Within Boltzmann equation in r2SCAN+U, ScAlMoO6 [No. 60] is found to have an average lattice thermal conductivity at 300 K (r2SCAN+U) of 4.34 W/m-K, a proportion of κ_lat due to intermode phonon tunnelling at 300 K (Boltzmann transport, r²SCAN+U) of 19 %, a r2SCAN+U BTE phonon thermal conductivity κph in the direction of poorest heat conduction at 300 K of 3.26 W/m-K, a lattice thermal conductivity anisotropy κ_max/κ_min at 300 K (r2SCAN+U, BTE) of 1.61 and an average frequency-normalised phonon broadening at 300 K at the r2SCAN+U level of 2.5 %.